Computed values

* GeSi3(211) surface (P-4m2, No. 115): DFT (r2SCAN) surface energy 1.40 J/m2
* Mn2AgZn9(111) surface (P4/mmm, No. 123): DFT (r2SCAN) work function 4.23 eV
* Sr4BiNTe (P4/nmm), temperature: 600, carriers: holes, doping: 19: strained cells' stresses (r2SCAN+rVV10) longitudinal modulus, as AMSET was given it 73 GPa
* Hf2TiO6(311) surface (Pbcn, No. 60): r2SCAN+rVV10 surface energy 1.54 J/m2